r2SCAN+rVV10 gives hexafluoroacetylacetone (enol) adsorbed on bare rutile SnO2(110) (coverage 0.78 per nm², intact) (remark: at best metastable, as a reacted form is lower in r2SCAN+rVV10) a shortest bond length between an F atom of the adsorbate and an Sn atom of the surface of 2.30 Å, a shortest bond length between an O atom of the adsorbate and an Sn atom of the surface of 2.03 Å, a shortest bond length between an C atom of the adsorbate and an O atom of the surface of 1.47 Å, a shortest O-H···O hydrogen bond length, from the adsorbate's H to the acceptor of 1.74 Å, a largest change in C–C bond distance upon adsorption of 0.132 Å and a largest-magnitude change in C-F bond length on adsorption (signed) of 0.122 Å.